Pt2RuNb (P4/mmm)
functional: PBEsol
electrical resistivity at 300 K: 16.3 uOhm cm

AgCu3Ga2 (P3m1), on the lattice of AgCu3Al2
functional: r2SCAN
electrical resistivity at 300 K: 7.8 uOhm cm

AlCuNi2 (Pmmm)
functional: PBEsol
electrical resistivity at 300 K: 5.1 uOhm cm

MoTiCAs (P-6m2)
functional: r2SCAN
electrical resistivity at 300 K: 59.4 uOhm cm

Nb3Ta2Mo4 (P-3m1)
functional: r2SCAN
electrical resistivity at 300 K: 9.0 uOhm cm

ScWB2 (Amm2)
functional: PBEsol
electrical resistivity at 300 K: 14.8 uOhm cm

Al2NiZn3La2 (P3m1)
functional: r2SCAN
electrical resistivity at 300 K: 53.0 uOhm cm

WTa3 (P2/m)
functional: PBEsol
electrical resistivity at 300 K: 11.2 uOhm cm